Simulation summary

MgIn5 intermetallic, slab cut parallel to the (10-10) plane, about 10 Å thick ({11-20} on the underlying hexagonal axes), with Cd for the outermost In by DFT (LDA) (remark: doubtful) -> density of states within about 0.2 eV of the Fermi energy 0.462 states/eV per atom
rutile GeO2 (space group P42/mnm), (101) surface, 7.3 Å film by HSE06@PBE -> conduction band minimum below the vacuum level 4.5 eV
(001) monoclinic PdSeS surface (space group P21/c, monoclinic), 8.5 Å film by PW91 -> WF 4.9 eV
(100) MnP-type tungsten monophosphide surface, 8.5 Å film by DFT (LDA) -> WF 5.2 eV
orthorhombic gallium aluminum arsenide (Ga4AlAs5) (space group Imm2, orthorhombic), (100)-oriented surface, 8.1 Å film by DFT-PBE -> conduction band minimum below the vacuum level 3.9 eV
HfZr2TiO8 (space group Cmm2), neutral O vacancy (site 2 of 4), 24-atom cell, from the pure elements by DFT-PBE (remark: doubtful: it includes the strain energy of another functional's geometry) -> defect formation energy 6.4 eV
orthorhombic Nb4ZnAg2Al6Si3 (space group Pmm2, orthorhombic) by PET-OMat-S (machine-learned potential) -> Hill shear modulus 77.11 GPa, polycrystalline Young's modulus (Hill) 192.7 GPa, maximum phonon frequency at Γ (simulation cell) 368.2 cm^-1
tetragonal In2TeSe (space group P4/mmm, tetragonal) by DFT-r2SCAN -> density of states within about 0.4 eV of the Fermi energy 0.417 states/eV per atom
(11-20) trigonal PbSbAsO6 surface (space group P312, trigonal), 7.7 Å film by DFT (LDA) -> conduction band minimum below the vacuum level 5.1 eV
In6AlGaAs4Sb4 (space group Pm) by LAK (remark: doubtful: it includes the strain energy of another functional's geometry) -> alloy formation enthalpy from the R3m parent compounds In3GaAs2Sb2 and In3AlAs2Sb2 0.312 meV atom⁻¹
(001) rock-salt lead monoselenide surface (space group Fm-3m, cubic), 15.4 Å film by PET-MAD-S 1.6 (machine-learned potential) -> surface energy 0.3 J/m^2
H4NF (space group P63mc), (10-10) surface, 3.8 Å film by DFT-r2SCAN -> height difference between the highest and lowest nuclei in the film 3.294 Å, shortest interatomic distance 1.013 Å
NaGaSe2 (space group I4/mcm), neutral Se vacancy, 32-atom cell, from the pure elements by rSCAN (remark: doubtful: it includes the strain energy of another functional's geometry) -> defect formation energy 2.8 eV
rock-salt NbC (space group Fm-3m), (001) surface, 9.0 Å film by DFT-PBE -> nearest-neighbor distance averaged over all atoms 2.145 Å, height difference between the highest and lowest nuclei in the film 6.799 Å, shortest interatomic distance 2.050 Å
TiZrS3Se (space group P3m1), In substituting for Zr, 1 in 4 by DFT (LDA) -> computed E_LUMO − E_HOMO 0.000 eV
monoclinic WReS2TeSe (space group Pm, monoclinic) by r²SCAN+rVV10 (remark: doubtful: it includes the strain energy of another functional's geometry) -> alloy formation enthalpy from the Pm parent compounds WReS2Se2 and WReS2Te2 -2.041 meV atom⁻¹